Sn_2 adsorbed on TMS-functionalized α-cristobalite SiO2(101) (2.4 O-TMS and 2.4 OH groups per nm²), prior to any reaction with the substrate | r2SCAN+rVV10 (remark: this method missed its lab check; may include a change of the surface itself; an atom lies within the surface) | energy change on going from the flat-lying to the heaped or upright form: -0.26 eV